monoclinic V2Pd8NiRu (C2/m, no. 12), uniaxial ε_[010] = +2.4%, ε⊥ = 0 by HISS → density of states N(E) averaged over approximately EF ± 0.4 eV 0.626 states/eV per atom
tetragonal Ti4NiZn (P4/mmm, no. 123) by HSEsol → density of states N(E) averaged over approximately EF ± 0.4 eV 0.524 states/eV per atom